Simulation summary

Within DFT-PBEsol, ZnMgSe2 [P-6m2, no. 187] (ε_[0001] = +1%, uniaxial) is found to have a strain energy E_s of 0.384 meV per atom and a σ (uniaxial, tension positive) of 0.581 GPa.
ZnCd2Mg3Se6 [P3m1, no. 156] was studied in SG4, where its volume equals 26 Å^3/atom.
Within DFT-r2SCAN, Rb2MnBr4 [Fmmm] (+2% uniaxial strain along [001]) (remark: doubtful) is found to have an average electron effective mass of 4.38 m0.
Z phase (CrNbN) was studied in DFT-r2SCAN, where its C33 equals 502.6 GPa, its C44 equals 130.5 GPa, its Voigt-Reuss-Hill Poisson ratio ν_VRH equals 0.253, its longitudinal wave velocity of the polycrystalline aggregate equals 8.218 km/s, its isotropic aggregate V_S equals 4.726 km/s and its Θ_D (elastic) equals 700.5 K.